- AcSCl (space group P4/nmm): r2SCAN meta-GGA mass density 5.44 g/cc, formation energy with respect to competing phases 11 meV per atom, cohesion energy 5.29 eV/atom
- barium nickel tetrafluoride (BaNiF4) (space group Cmc21): r2SCAN+U mass density 5.16 g/cc
- RbRuOF4 (space group C2/m): r2SCAN+rVV10 mass density 4.57 g/cc, formation energy with respect to competing phases 2 meV per atom, cohesion energy 4.22 eV/atom
- RbAuSe (space group Cmcm): r2SCAN+rVV10 mass density 6.40 g/cc, formation energy with respect to competing phases -43 meV per atom, cohesion energy 3.26 eV/atom
- half-Heusler LiMgSb: r2SCAN+rVV10 mass density 3.55 g/cc, formation energy with respect to competing phases 213 meV per atom, cohesion energy 2.55 eV/atom
- HfCuGe2 (space group P4/nmm): r2SCAN meta-GGA mass density 9.97 g/cc, formation energy with respect to competing phases -3 meV per atom, cohesion energy 4.92 eV/atom, DOS at the Fermi level 0.36 per eV per atom
- CdZnS2Cl (space group P-3m1): rev-vdW-DF2 mass density 4.10 g/cc, formation energy with respect to competing phases 156 meV per atom
- MgMn2Zn (space group F-43m): r2SCAN meta-GGA mass density 5.39 g/cc, formation energy with respect to competing phases 40 meV per atom, cohesion energy 2.45 eV/atom, DOS at the Fermi level 0.47 per eV per atom
- CsVI3 (space group P63/mmc): r2SCAN+U+rVV10 mass density 4.87 g/cc, formation energy with respect to competing phases -28 meV per atom
- CdI2-type magnesium dibromide: r2SCAN+rVV10 mass density 3.85 g/cc, formation energy with respect to competing phases -929 meV per atom, cohesion energy 3.29 eV/atom; vs measured: density = 3.72 g/cm³ (298 K), cohesive energy = 3.12 eV per atom (heats of formation)
- Ni2In-type MnCoSi (space group P63/mmc): r2SCAN meta-GGA mass density 6.77 g/cc, formation energy with respect to competing phases 90 meV per atom, cohesion energy 4.58 eV/atom, DOS at the Fermi level 0.41 per eV per atom
- barium cobalt tantalate (Ba3CoTa2O9) (space group P-3m1): r2SCAN+U mass density 7.87 g/cc, formation energy with respect to competing phases -62 meV per atom
- yttrium triformate (Y(HCO2)3) (space group R3m): r2SCAN meta-GGA mass density 3.03 g/cc, formation energy with respect to competing phases 123 meV per atom, cohesion energy 5.47 eV/atom
- Ru2CrSi (space group Fm-3m): DFT-LDA mass density 9.56 g/cc
- A-site-ordered perovskite HoCu3Fe4O12 (space group Im-3): r2SCAN+U mass density 6.43 g/cc, formation energy with respect to competing phases 28 meV per atom
- Ca2PN3 (space group Cmc21): DFT (PBE) mass density 3.03 g/cc, cohesion energy 4.88 eV/atom
- Na2Mo5O16 (space group Fmm2): r2SCAN meta-GGA mass density 4.35 g/cc, cohesion energy 5.37 eV/atom
- Sc3TiFe2Si4 (space group Cm): r2SCAN meta-GGA mass density 4.26 g/cc, cohesion energy 5.16 eV/atom, DOS at the Fermi level 0.537 per eV per atom
- P2Se2S (space group Cm): vdW-DF3-opt2 mass density 3.37 g/cc, formation energy with respect to competing phases 46 meV per atom
- K2Co(CO3)2 (space group I-42d): r2SCAN+rVV10 mass density 2.81 g/cc, formation energy with respect to competing phases 89 meV per atom, cohesion energy 5.20 eV/atom
- KHoS2 (space group I4/mcm): r2SCAN+rVV10 mass density 4.26 g/cc
- CuGaSi2As4 (space group Pmn21), nonmagnetic calculation: r2SCAN meta-GGA mass density 4.83 g/cc, cohesion energy 3.62 eV/atom
- EuRh3C (space group Pm-3m): r2SCAN meta-GGA mass density 10.71 g/cc, formation energy with respect to competing phases 24 meV per atom, cohesion energy 5.50 eV/atom, DOS at the Fermi level 1.37 per eV per atom
- Gd3Mg4Ag8 (space group Fm-3m): r2SCAN meta-GGA mass density 7.59 g/cc, formation energy with respect to competing phases 55 meV per atom, cohesion energy 2.99 eV/atom, DOS at the Fermi level 0.52 per eV per atom